Calculations on Zr<sub>6</sub>CN<sub>5</sub> (C2/m, monoclinic) with PET-OMAD-S (machine-learned potential) yield a bulk modulus of 234 GPa.
When unstrained ZrN (cubic rocksalt, Fm-3m) is measured, the bulk modulus is 249 GPa. Calculations on ZrN (Fm-3m, cubic) (using the TiN cell parameters) with MACE-MPA-0 (machine-learned potential) yield a bulk modulus of 677 GPa.
Calculations on ScGaO<sub>3</sub> (P3m1, trigonal) with PBE+D3(BJ) yield a bulk modulus of 91 GPa.
With PET-OMat-S (machine-learned potential), we obtain for Nb<sub>3</sub>TaN<sub>4</sub> (Cmmm, orthorhombic) a bulk modulus of 277 GPa.
With PET-OMAD-S+D3(BJ) (machine-learned potential), we obtain for InScN<sub>2</sub> (R-3m, rhombohedral) a bulk modulus of 202 GPa.
Calculations on C15 Pd<sub>2</sub>Ca (Fd-3m, cubic) with PBE yield a bulk modulus of 94 GPa.
Calculations on SnCs<sub>4</sub>S<sub>4</sub> (P-43m, cubic) with PET-MAD-S 1.6 (machine-learned potential) yield a bulk modulus of 15 GPa.
With r2SCAN, we obtain for full-Heusler Ga<sub>2</sub>RhLi a bulk modulus of 123 GPa.
Calculations on ZnMgSe<sub>2</sub> (P3m1, trigonal) with LDA yield a bulk modulus of 60 GPa.
With PBE, we obtain for Pb<sub>2</sub>Mo (P6<sub>2</sub>22, hexagonal) a bulk modulus of 89 GPa.
Calculations on Ba4FeNiO8 (Pc) with CHGNet 0.3.0 (machine-learned potential) yield a bulk modulus of 45 GPa.
Calculations on CsTlTiH6 (P3m1) with PBEsol yield a bulk modulus of 18 GPa.
Calculations on Li2Pt (P6/mmm) with LDA yield a bulk modulus of 79 GPa.
With PET-OMAD-S (machine-learned potential), we obtain for Pt<sub>3</sub>Ta<sub>5</sub>Si<sub>8</sub> (Pm, monoclinic) a bulk modulus of 183 GPa.
With r2SCAN, we obtain for B2 RuTi (Pm-3m, cubic) a bulk modulus of 231 GPa.
Calculations on Pt<sub>2</sub>VSi<sub>3</sub> (Pmc2<sub>1</sub>, orthorhombic) with PET-OMAD-S (machine-learned potential) yield a bulk modulus of 185 GPa.
With MACE-MPA-0+D3(BJ) (machine-learned potential), we obtain for ZrSSe (P3m1, trigonal) a bulk modulus of 35 GPa.
With PBEsol, we obtain for NiRu (P4/mmm) a bulk modulus of 287 GPa.
Calculations on Al<sub>2</sub>GaInSe<sub>6</sub> (Cm, monoclinic) with MACE-MPA-0 (machine-learned potential) yield a bulk modulus of 21 GPa.
Calculations on TiMg<sub>2</sub>GeO<sub>6</sub> (R3, rhombohedral) with MACE-MPA-0+D3(BJ) (machine-learned potential) yield a bulk modulus of 166 GPa.
Calculations on GaIn<sub>4</sub>AsSb<sub>4</sub> (R-3m, rhombohedral) with PET-OMat-S (machine-learned potential) yield a bulk modulus of 48 GPa.
Calculations on Cd<sub>2</sub>BaCTe (P3m1, trigonal) with PBE yield a bulk modulus of 45 GPa.
Calculations on CoCuAl5 (Cm) with SevenNet-l3i5 (machine-learned potential) yield a bulk modulus of 111 GPa.
When Au (Fm-3m) is measured, the bulk modulus is 173.2 GPa (300 K). Calculations on fcc Au with PBEsol yield a bulk modulus of 177 GPa.